Simulation summary

## FeSnW₂ in I4/mmm
r²SCAN results
density: 13.25 g/cc
energy above the lowest-energy combination of other phases: 295 meV per atom
atomization energy per atom: 5.67 eV per atom
electronic density of states at the Fermi level N(EF): 0.33 per eV per atom